Simulation summary

[TeO2F(OH)3]²⁻ dissolved in water, octahedral, singlet by B3LYP-D4/C-PCM with 12 explicit outer waters → av. Te–F bond distance 2.019 Å, average Te–O(oxo) bond length 1.890 Å, average Te–O(hydroxide) bond length 2.004 Å, number of hydrogen bonds donated to outer-sphere water molecules 3, number of hydrogen bonds donated to the solute by outer-shell water molecules 9
[TeF(OH)3(H2O)] species in an aqueous medium, square pyramidal, singlet by B3LYP-D4/C-PCM with 12 explicit outer waters → av. Te–F bond distance 2.141 Å, average Te–O(hydroxide) bond length 1.993 Å, average Te–OH₂ bond length 2.668 Å, number of hydrogen bonds donated to outer-sphere water molecules 5, number of hydrogen bonds donated to the solute by outer-shell water molecules 6